Relaxed structures from a DFT study of CH4 adsorbed on fluorinated bixbyite Y2O3(111), with 9.3 F per nm²

They can include metastable forms and reference structures, such as a clean host or a free molecule. Learned potentials proposed many of the starting structures, and made any amorphous part.

A slab (CF18H4O63Y48), relaxed in r2SCAN+rVV10 with the first 40 atoms held:
134
Lattice="14.9658 0 0 -7.4829 12.9608 0 0 0 25" pbc="T T F"
O -0.028 6.558 5
O -1.793 9.699 5
O 1.81 9.658 5.001
O 3.585 6.307 5.317
O -3.818 6.697 5.316
O 0.222 12.912 5.317
O 9.199 3.11 5.449
O 7.665 6.412 5.45
O 10.955 0.029 5.457
O 5.573 3.434 5.451
O 2.027 3.454 5.459
O 9.457 9.473 5.458
Y 7.277 2.026 5.811
Y 9.565 5.29 5.811
Y 5.596 5.64 5.811
Y -0.003 8.639 5.75
Y -1.866 5.791 5.893
Y 3.393 8.45 5.894
Y -1.538 11.675 5.894
Y 11.103 2.109 6.04
Y 3.754 2.286 6.041
Y 1.62 5.535 6.039
Y 7.582 8.562 6.041
Y -3.504 8.785 6.039
Y 1.873 11.597 6.039
Y 0.318 2.337 6.259
Y -5.621 11.512 6.259
Y 5.294 12.068 6.259
O 1.976 0.774 6.368
O 13.301 1.325 6.368
O 7.161 10.857 6.368
O 5.379 0.816 6.641
O 11.563 4.25 6.64
O 5.496 7.889 6.642
O -0.355 4.382 6.806
O 3.86 10.463 6.805
O -3.515 11.072 6.805
O -1.696 7.598 7.076
O 1.743 7.694 7.076
O -0.058 10.624 7.076
O 7.549 2.286 7.984
O 5.684 5.309 7.972
O 9.228 5.399 7.983
O 11.056 1.891 8.204
O 3.577 2.445 8.212
O 7.796 8.62 8.214
O 1.982 5.156 8.346
O 2.049 12.114 8.341
O 0.32 2.216 8.427
O -4.04 8.642 8.351
O -5.744 11.554 8.42
O 5.407 12.132 8.424
Y 2.065 0.862 8.845
Y 11.04 4.176 8.831
Y 5.822 7.449 8.821
Y 5.587 1.32 8.903
Y 13.178 1.356 8.86
Y 7.202 10.742 8.863
Y 0.006 4.378 9.003
Y -3.715 10.753 8.999
Y 3.692 10.785 8.994
Y 9.124 1.186 9.114
Y 3.941 4.467 9.121
Y 9.361 7.3 9.14
Y 7.487 4.313 9.156
Y 1.856 7.304 9.195
Y -2.106 7.697 9.195
Y 0.236 10.918 9.19
O -3.505 12.889 9.609
F -0.003 0.005 9.707
O 7.254 0.038 9.748
O -1.969 3.471 9.685
O -0.194 6.564 9.682
O 1.92 9.537 9.707
O 5.456 9.508 9.67
O -1.732 9.843 9.692
O 11.284 6.218 9.846
O 3.916 6.673 9.823
O 5.682 3.288 9.901
O 9.345 3.312 9.96
O 7.423 6.412 9.969
O 12.914 1 11.145
O 1.933 1.207 11.129
O 7.588 10.686 11.183
O 0.189 4.285 11.283
O -3.936 10.681 11.319
O 3.768 11.018 11.296
O 9.445 0.94 11.365
O 3.559 4.274 11.361
O 9.385 7.722 11.394
O 1.821 7.463 11.511
O -1.952 7.649 11.505
O 0.1 10.841 11.504
O 5.567 1.141 11.575
F 5.655 7.565 11.622
O 7.476 4.274 11.705
F 11.201 4.259 11.707
Y 3.732 0.014 11.809
Y 5.62 9.824 11.826
Y 0.009 0.129 11.92
Y -1.714 3.149 11.902
Y -0.071 6.47 11.931
Y -1.847 9.789 11.938
Y 7.409 0.019 11.973
Y 5.513 3.246 12.045
Y 3.644 6.408 12.014
Y -3.738 6.556 12.029
Y 1.91 9.698 11.954
Y 9.292 3.127 12.099
Y 7.554 6.425 12.097
Y 11.232 0.01 12.259
Y 1.761 3.144 12.314
Y 9.311 9.762 12.284
O -0.079 2.05 12.903
F -1.833 5.317 12.937
F 3.814 8.73 12.913
F -0.009 8.657 13.029
F -1.998 11.827 12.984
F 5.758 11.869 13.018
F -5.692 12.035 12.997
F 11.266 2.131 13.145
F 5.483 5.463 13.081
F 9.429 5.518 13.108
F 7.402 8.674 13.117
F 7.654 1.983 13.192
F 3.623 2.125 13.185
F 1.853 5.342 13.217
F -3.788 8.649 13.214
F 2.029 11.803 13.235
H -4.861 9.781 14.995
H 8.311 10.016 14.975
C -5.724 10.209 15.511
H -5.586 11.28 15.628
H 9.171 9.728 16.485

A slab (CF18H4O63Y48), relaxed in r2SCAN+rVV10 with the first 40 atoms held:
134
Lattice="14.9658 0 0 -7.4829 12.9608 0 0 0 25" pbc="T T F"
O -0.028 6.558 5
O -1.793 9.699 5
O 1.81 9.658 5.001
O 3.585 6.307 5.317
O -3.818 6.697 5.316
O 0.222 12.912 5.317
O 9.199 3.11 5.449
O 7.665 6.412 5.45
O 10.955 0.029 5.457
O 5.573 3.434 5.451
O 2.027 3.454 5.459
O 9.457 9.473 5.458
Y 7.277 2.026 5.811
Y 9.565 5.29 5.811
Y 5.596 5.64 5.811
Y -0.003 8.639 5.75
Y -1.866 5.791 5.893
Y 3.393 8.45 5.894
Y -1.538 11.675 5.894
Y 11.103 2.109 6.04
Y 3.754 2.286 6.041
Y 1.62 5.535 6.039
Y 7.582 8.562 6.041
Y -3.504 8.785 6.039
Y 1.873 11.597 6.039
Y 0.318 2.337 6.259
Y -5.621 11.512 6.259
Y 5.294 12.068 6.259
O 1.976 0.774 6.368
O 13.301 1.325 6.368
O 7.161 10.857 6.368
O 5.379 0.816 6.641
O 11.563 4.25 6.64
O 5.496 7.889 6.642
O -0.355 4.382 6.806
O 3.86 10.463 6.805
O -3.515 11.072 6.805
O -1.696 7.598 7.076
O 1.743 7.694 7.076
O -0.058 10.624 7.076
O 7.55 2.284 7.985
O 5.681 5.308 7.972
O 9.226 5.394 7.982
O 11.057 1.891 8.205
O 3.577 2.444 8.213
O 7.794 8.619 8.213
O 1.982 5.157 8.347
O -4.041 8.645 8.35
O 2.048 12.114 8.341
O 0.321 2.216 8.428
O -5.744 11.556 8.42
O 5.407 12.133 8.424
Y 2.065 0.861 8.848
Y 11.04 4.177 8.832
Y 5.82 7.45 8.82
Y 5.589 1.319 8.903
Y 13.178 1.354 8.863
Y 7.2 10.741 8.859
Y 0.006 4.378 9.003
Y -3.712 10.756 8.995
Y 3.692 10.79 8.998
Y 9.127 1.185 9.119
Y 3.94 4.465 9.123
Y 9.36 7.296 9.132
Y 7.485 4.311 9.155
Y 1.856 7.303 9.197
Y -2.106 7.7 9.194
Y 0.237 10.919 9.189
O -3.504 12.892 9.612
F -0.004 0.007 9.709
O -1.968 3.468 9.685
O -0.195 6.566 9.685
O 1.922 9.537 9.707
O 5.451 9.507 9.67
O -1.731 9.843 9.688
O 7.258 0.04 9.752
O 11.287 6.221 9.839
O 3.918 6.673 9.828
O 5.681 3.286 9.902
O 9.343 3.311 9.957
O 7.418 6.411 9.966
O 1.934 1.195 11.141
O 12.912 0.996 11.155
O 7.59 10.68 11.16
O 0.19 4.285 11.284
O -3.927 10.685 11.313
O 3.768 11.025 11.308
O 9.456 0.94 11.374
O 3.557 4.271 11.362
O 9.382 7.712 11.379
O 1.82 7.46 11.511
O -1.959 7.654 11.511
O 0.096 10.836 11.497
O 5.571 1.138 11.582
F 5.662 7.569 11.639
O 7.475 4.276 11.704
F 11.199 4.272 11.683
Y 3.738 0.01 11.813
Y 5.623 9.826 11.825
Y 0.012 0.125 11.922
Y -1.717 3.151 11.899
Y -0.074 6.47 11.932
Y -1.846 9.793 11.936
Y 7.418 0.016 11.977
Y 5.513 3.244 12.047
Y 3.644 6.406 12.017
Y -3.743 6.558 12.026
Y 1.907 9.696 11.951
Y 9.295 3.131 12.095
Y 7.555 6.423 12.095
Y 9.31 9.756 12.248
Y 11.238 0.012 12.29
Y 1.759 3.142 12.317
O -0.084 2.049 12.905
F -1.837 5.316 12.934
F 3.81 8.731 12.913
F -0.007 8.658 13.029
F -1.992 11.825 12.987
F 5.788 11.851 13
F -5.704 11.993 13.021
F 11.273 2.175 13.121
F 5.482 5.46 13.081
F 9.43 5.515 13.107
F 7.431 8.695 13.13
F 7.661 1.984 13.193
F 3.624 2.127 13.187
F 1.853 5.34 13.219
F -3.835 8.657 13.226
F 1.985 11.798 13.22
H 12.259 0.709 14.873
H 3.424 12.461 14.984
C 4.266 12.934 15.496
H 4.976 12.166 15.793
H 11.361 0.486 16.373

A slab (CF18H4O63Y48), relaxed in r2SCAN+rVV10 with the first 40 atoms held:
134
Lattice="14.9658 0 0 -7.4829 12.9608 0 0 0 25" pbc="T T F"
O -0.028 6.558 5
O -1.793 9.699 5
O 1.81 9.658 5.001
O 3.585 6.307 5.317
O -3.818 6.697 5.316
O 0.222 12.912 5.317
O 9.199 3.11 5.449
O 7.665 6.412 5.45
O 10.955 0.029 5.457
O 5.573 3.434 5.451
O 2.027 3.454 5.459
O 9.457 9.473 5.458
Y 7.277 2.026 5.811
Y 9.565 5.29 5.811
Y 5.596 5.64 5.811
Y -0.003 8.639 5.75
Y -1.866 5.791 5.893
Y 3.393 8.45 5.894
Y -1.538 11.675 5.894
Y 11.103 2.109 6.04
Y 3.754 2.286 6.041
Y 1.62 5.535 6.039
Y 7.582 8.562 6.041
Y -3.504 8.785 6.039
Y 1.873 11.597 6.039
Y 0.318 2.337 6.259
Y -5.621 11.512 6.259
Y 5.294 12.068 6.259
O 1.976 0.774 6.368
O 13.301 1.325 6.368
O 7.161 10.857 6.368
O 5.379 0.816 6.641
O 11.563 4.25 6.64
O 5.496 7.889 6.642
O -0.355 4.382 6.806
O 3.86 10.463 6.805
O -3.515 11.072 6.805
O -1.696 7.598 7.076
O 1.743 7.694 7.076
O -0.058 10.624 7.076
O 7.55 2.283 7.984
O 5.681 5.308 7.972
O 9.226 5.394 7.981
O 11.057 1.891 8.205
O 3.577 2.444 8.213
O 7.793 8.618 8.213
O 1.982 5.157 8.347
O -4.042 8.645 8.35
O 2.048 12.114 8.34
O 0.322 2.216 8.428
O -5.744 11.556 8.42
O 5.407 12.132 8.423
Y 2.065 0.861 8.848
Y 11.04 4.176 8.832
Y 5.82 7.449 8.82
Y 5.59 1.318 8.903
Y 13.178 1.354 8.864
Y 7.2 10.741 8.859
Y 0.006 4.378 9.004
Y -3.712 10.756 8.996
Y 3.692 10.791 8.999
Y 9.128 1.185 9.119
Y 3.94 4.465 9.123
Y 9.36 7.295 9.132
Y 7.484 4.31 9.154
Y 1.856 7.304 9.197
Y -2.106 7.699 9.194
Y 0.236 10.919 9.189
O -3.503 12.892 9.613
F -0.004 0.007 9.709
O -1.968 3.467 9.685
O -0.195 6.565 9.685
O 1.923 9.538 9.708
O 5.45 9.507 9.67
O -1.732 9.843 9.687
O 7.259 0.04 9.753
O 11.286 6.222 9.838
O 3.917 6.673 9.828
O 5.68 3.285 9.902
O 9.342 3.311 9.957
O 7.418 6.409 9.967
O 1.935 1.195 11.141
O 12.911 0.993 11.155
O 7.59 10.678 11.159
O 0.189 4.283 11.285
O -3.928 10.684 11.313
O 3.768 11.025 11.312
O 9.461 0.94 11.371
O 3.557 4.271 11.362
O 9.382 7.711 11.379
O 1.82 7.461 11.511
O -1.959 7.654 11.51
O 0.092 10.833 11.494
O 5.574 1.138 11.586
F 5.661 7.568 11.638
O 7.474 4.273 11.707
F 11.199 4.274 11.678
Y 3.74 0.011 11.814
Y 5.623 9.825 11.824
Y 0.012 0.123 11.922
Y -1.719 3.148 11.901
Y -0.074 6.469 11.933
Y -1.847 9.792 11.936
Y 7.423 0.012 11.979
Y 5.512 3.245 12.047
Y 3.643 6.406 12.017
Y -3.743 6.558 12.025
Y 1.906 9.696 11.951
Y 9.297 3.13 12.095
Y 7.555 6.422 12.096
Y 9.31 9.755 12.248
Y 11.236 0.012 12.296
Y 1.758 3.142 12.317
O -0.084 2.047 12.906
F -1.838 5.315 12.934
F 3.811 8.732 12.915
F -0.008 8.657 13.029
F -1.991 11.824 12.988
F 5.79 11.849 13.001
F -5.705 11.993 13.02
F 11.276 2.178 13.119
F 5.481 5.459 13.082
F 9.43 5.514 13.106
F 7.431 8.693 13.13
F 7.674 1.977 13.199
F 3.623 2.127 13.187
F 1.852 5.339 13.22
F -3.835 8.657 13.226
F 1.967 11.808 13.209
H 12.284 0.626 14.976
H 10.562 0.099 15.076
H 4.396 11.882 15.335
C 4.09 12.919 15.463
H 11.558 0.2 16.523

A slab (CF18H4O63Y48), relaxed in r2SCAN+rVV10 with the first 40 atoms held:
134
Lattice="14.9658 0 0 -7.4829 12.9608 0 0 0 25" pbc="T T F"
O -0.028 6.558 5
O -1.793 9.699 5
O 1.81 9.658 5.001
O 3.585 6.307 5.317
O -3.818 6.697 5.316
O 0.222 12.912 5.317
O 9.199 3.11 5.449
O 7.665 6.412 5.45
O 10.955 0.029 5.457
O 5.573 3.434 5.451
O 2.027 3.454 5.459
O 9.457 9.473 5.458
Y 7.277 2.026 5.811
Y 9.565 5.29 5.811
Y 5.596 5.64 5.811
Y -0.003 8.639 5.75
Y -1.866 5.791 5.893
Y 3.393 8.45 5.894
Y -1.538 11.675 5.894
Y 11.103 2.109 6.04
Y 3.754 2.286 6.041
Y 1.62 5.535 6.039
Y 7.582 8.562 6.041
Y -3.504 8.785 6.039
Y 1.873 11.597 6.039
Y 0.318 2.337 6.259
Y -5.621 11.512 6.259
Y 5.294 12.068 6.259
O 1.976 0.774 6.368
O 13.301 1.325 6.368
O 7.161 10.857 6.368
O 5.379 0.816 6.641
O 11.563 4.25 6.64
O 5.496 7.889 6.642
O -0.355 4.382 6.806
O 3.86 10.463 6.805
O -3.515 11.072 6.805
O -1.696 7.598 7.076
O 1.743 7.694 7.076
O -0.058 10.624 7.076
O 7.549 2.286 7.984
O 5.684 5.309 7.972
O 9.228 5.399 7.983
O 11.056 1.891 8.204
O 3.577 2.445 8.212
O 7.796 8.62 8.214
O 1.982 5.156 8.345
O 2.048 12.113 8.341
O 0.32 2.216 8.427
O -4.04 8.642 8.351
O -5.744 11.554 8.42
O 5.407 12.132 8.424
Y 2.064 0.861 8.845
Y 11.04 4.177 8.831
Y 5.822 7.45 8.822
Y 5.587 1.32 8.903
Y 13.178 1.356 8.86
Y 7.202 10.742 8.864
Y 0.006 4.378 9.003
Y -3.715 10.753 8.999
Y 3.692 10.785 8.995
Y 9.124 1.186 9.114
Y 3.941 4.467 9.121
Y 9.361 7.3 9.14
Y 7.487 4.313 9.156
Y 1.856 7.304 9.195
Y -2.106 7.697 9.195
Y 0.235 10.917 9.191
O -3.506 12.89 9.609
F -0.004 0.005 9.707
O 7.254 0.038 9.748
O -1.97 3.472 9.685
O -0.193 6.564 9.681
O 1.92 9.537 9.707
O 5.457 9.508 9.671
O -1.733 9.843 9.693
O 11.284 6.218 9.846
O 3.915 6.673 9.822
O 5.682 3.288 9.901
O 9.346 3.312 9.96
O 7.423 6.411 9.968
O 12.914 1.001 11.144
O 1.933 1.204 11.131
O 7.59 10.686 11.184
O 0.189 4.284 11.283
O -3.938 10.684 11.32
O 3.768 11.018 11.296
O 9.445 0.94 11.365
O 3.559 4.273 11.36
O 9.384 7.723 11.394
O 1.822 7.463 11.511
O -1.951 7.648 11.503
O 0.099 10.839 11.505
O 5.567 1.141 11.573
F 5.655 7.565 11.62
O 7.477 4.274 11.705
F 11.2 4.261 11.708
Y 3.733 0.014 11.808
Y 5.621 9.825 11.827
Y 0.008 0.129 11.921
Y -1.714 3.15 11.902
Y -0.071 6.47 11.931
Y -1.849 9.787 11.939
Y 7.409 0.018 11.973
Y 5.514 3.246 12.045
Y 3.644 6.408 12.014
Y -3.738 6.557 12.03
Y 1.91 9.697 11.954
Y 9.292 3.126 12.098
Y 7.553 6.425 12.096
Y 11.231 0.01 12.259
Y 1.761 3.144 12.315
Y 9.313 9.76 12.285
O -0.08 2.051 12.902
F -1.833 5.318 12.937
F 3.814 8.73 12.913
F -0.009 8.656 13.03
F -1.998 11.828 12.984
F 5.757 11.872 13.015
F -5.696 12.033 13.008
F 11.265 2.132 13.145
F 5.484 5.463 13.08
F 9.428 5.522 13.11
F 7.399 8.674 13.117
F 7.652 1.984 13.19
F 3.625 2.126 13.184
F 1.854 5.341 13.217
F -3.786 8.651 13.207
F 2.026 11.805 13.233
H 8.733 9.212 15.024
H -5.244 10.724 14.971
C -5.503 9.835 15.547
H -4.607 9.255 15.747
H 9.008 10.166 16.479
